Computed values

Calculations on adsorbed HCHO on Rh(111) (cyclopentadienyl precoverage 1.9 nm⁻²) (1.57 nm² cell) with rev-vdW-DF2 yield a d_min(C–Rh), adsorbate C to surface Rh of 2.07 Å, a d_min(O–Rh), adsorbate O to surface Rh of 2.17 Å, a C–H bond length in the adsorbate of 1.10 Å and a C–O bond length in the adsorbate of 1.39 Å.